{"compound": "barium antimonate (BaSb2O6)", "space_group": "P-31m", "method": "r²SCAN", "calculated energy band gap [eV]": 3.79}